* NbW2Mo in Cmm2, no. 35, -3% biaxial strain parallel to (010): PBEsol DOS within ~0.2 eV of EF 0.434 states/eV per atom, Fermi-surface average of vF 7.589 10⁵ m/s, ΔE vs. the undeformed cell 46.55 meV atom⁻¹, mean in-plane stress σ∥ (positive = tensile) -15.91 GPa
* SnGe in P2/c, no. 13: LDA+SOC DOS within ~0.2 eV of EF 0.413 states/eV per atom, Fermi-surface average of vF 10.60 10⁵ m/s
* Pb2ZrRuO6 in P4mm, no. 99, under 8 GPa: r2SCAN DOS within ~0.2 eV of EF 0.441 states/eV per atom, H − H(Fm-3m) 49.28 meV atom⁻¹
* Si2CGe in Pmn21, no. 31, +2.4% [001]/[010] shear strain: PBEsol DOS within ~0.2 eV of EF 0.135 states/eV per atom, ΔE vs. the undeformed cell 2.923 meV atom⁻¹, shear component of the stress tensor 2.616 GPa
* AlV in P-6m2, no. 187, (0001) plane strained biaxially by +1.5%, remaining dimensions unchanged: PBEsol DOS within ~0.2 eV of EF 0.707 states/eV per atom, ΔE vs. the undeformed cell 7.070 meV atom⁻¹, mean in-plane stress σ∥ (positive = tensile) 5.246 GPa
* Sr2RuNbO6 in I4/m, -3% biaxial strain in the (001) plane: PBE DOS within ~0.2 eV of EF 0.309 states/eV per atom, spin polarisation of the electronic states near the Fermi level -88.30 %, largest atomic spin magnetic moment 0.761 μ_B, ΔE vs. the undeformed cell 22.78 meV atom⁻¹, mean in-plane stress σ∥ (positive = tensile) -9.685 GPa
* BiP6 in C2/m, no. 12: WC DOS within ~0.2 eV of EF 0.405 states/eV per atom
* stage-1 LiC6, -3% biaxial strain parallel to (0001): GFN1-xTB (tight binding) DOS within ~0.2 eV of EF 0.175 states/eV per atom, ΔE vs. the undeformed cell 60.26 meV atom⁻¹, mean in-plane stress σ∥ (positive = tensile) -40.29 GPa